Calculated properties

Within r2SCAN meta-GGA, cubic CaY2O4 (space group Fd-3m) (at 600 K) is found to have a frequency at which the normalised accumulated lattice thermal conductivity for 100 nm crystallites reaches 50% of 82 cm^-1 and a frequency at which the normalised accumulated lattice thermal conductivity for 100 nm crystallites reaches 90% of 224 cm^-1.

Electrons in Ag8Te3Se (space group P1) was studied in r²SCAN + spin-orbit coupling (remark: The undoped crystal's own electrons and holes change the coefficient by 10 μV/K or more up to 10¹⁹ per cm³ at 600 K and up to 10¹⁹ at 900 K, and the second set's often at heavier doping and lower temperature too. Those values hang on the gap, and on giving electrons and holes the same relaxation time. r2SCAN usually makes a gap too narrow. HSE06 gives these bands a gap of 0.56 eV), where its thermoelectric power (TEP) at room temperature with doping of 1e+18 per cubic centimetre equals -321 uV/K, its thermoelectric power (TEP) at room temperature with doping of 1e+19 per cubic centimetre equals -136 uV/K and its thermoelectric power (TEP) at room temperature with doping of 1e+20 per cubic centimetre equals -33 uV/K.

Sr2NBr (space group R-3m) was studied in r2SCAN meta-GGA, where its distance to the convex hull equals 0.0 meV per atom, its cohesive energy per atom equals 3.95 eV atom⁻¹ and its ρ equals 4.55 g/cm³.

Within r2SCAN meta-GGA, Na2MgPb (space group P63/mmc) is found to have a per cent change in a-axis length for a unit-cell volume change of 1 per cent of 0.25 and a % change in c per 1% change in cell volume of 0.51.

rhombohedral HgGa4Sb4Te (space group R3m) (at 600 K) was studied in r²SCAN+rVV10, where its single-grain lattice thermal conductivity κ_l (a axis, 100 nm grain) equals 1.6 W/(m K), its κ_L along b in a single 100 nm grain equals 1.6 W/(m K) and its phonon thermal conductivity in the c direction inside one 100 nm grain equals 0.46 W/(m K).

cubic Fe9Co7 (space group Pm-3m) was studied in r2SCAN meta-GGA, where its maximum phonon wavenumber equals 323 cm^-1, its average phonon wavenumber equals 235 cm^-1, its Debye temperature Θ_D based on the mean phonon frequency ⟨ω⟩ equals 451 K, its widest phononic band gap equals 0 cm^-1, its energy of zero-point lattice vibrations equals 43.8 meV per atom and its specific heat at constant volume at 298 K equals 0.390 kJ/(kg K).

tetragonal Cu2RuO5 (space group P4mm) was studied in r²SCAN+rVV10 and HSE06, where its static dielectric constant ε_0 equals 4.6.

Within r2SCAN meta-GGA, tetragonal Cu4O3 (space group I41/amd) is found to have a magnetization M of 0.00 Bohr magnetons per atom.

Within r2SCAN meta-GGA, lecontite (NH4NaSO4·2H2O) (remark: signs depend on the cell's orientation) is found to have a frequency-doubling coefficient d14 of -0.14 pm/V.

Within r2SCAN meta-GGA, trigonal BaPdTeO6 (space group P312) is found to have a conduction-band Fröhlich electron–phonon coupling constant of 3.55, an electron polaron binding energy E_p of 152 meV, a polaronic electron mass of 4.0 m_e, a hole–LO-phonon Fröhlich coupling α_h of 4.54, a h⁺ polaron binding energy of 201 meV and a polaron mass for holes of 10 m_e.

P-type transport in monoclinic beryllium diphosphide (space group P21/c) was studied in HSE06 + spin-orbit coupling, where its thermoelectric power (TEP) at room temperature with doping of 1e+18 per cubic centimetre equals 516 uV/K, its thermoelectric power (TEP) at room temperature with doping of 1e+19 per cubic centimetre equals 319 uV/K, its thermoelectric power (TEP) at room temperature with doping of 1e+20 per cubic centimetre equals 134 uV/K and its thermoelectric power (TEP) at room temperature with doping of 1e+21 per cubic centimetre equals 28 uV/K.

Within r²SCAN+U and HSE06, rhombohedral Ni2Fe3P6TeO24 (space group R3) is found to have a peak electromechanical coupling k² of the shear thickness mode of 0.6 %, a largest effective transverse piezoelectric coefficient of a clamped film of 0.27 C/m2 and an energy harvesting figure of merit in the optimum orientation of 0.84 GPa.

Within r2SCAN meta-GGA, monoclinic BaVO2(PO4) (space group P21/c) is found to have a wavenumber of the highest-lying longitudinal polar phonon of 1153 cm^-1.

YAgW2O8 (space group C2/m) was studied in r2SCAN meta-GGA, where its maximum phonon wavenumber equals 965 cm^-1, its highest longitudinal-optic mode frequency at the Brillouin zone centre equals 961 cm^-1, its average phonon wavenumber equals 361 cm^-1, its Debye temperature Θ_D based on the mean phonon frequency ⟨ω⟩ equals 693 K, its widest phononic band gap equals 39 cm^-1 and its energy of zero-point lattice vibrations equals 67.2 meV per atom.

Within r²SCAN+rVV10, cubic ordered In0.25Ga0.75Sb (space group P-43m) is found to have an In-projected ⟨ω_ph⟩ of 123 cm^-1, a Ga-projected ⟨ω_ph⟩ of 159 cm^-1 and a Sb-projected ⟨ω_ph⟩ of 128 cm^-1.

rhombohedral Sr3Ca3SnS8 (space group R-3m) was studied in r²SCAN + spin-orbit coupling, where its Seebeck coefficient S of the undoped material at 900 K equals -497 uV/K.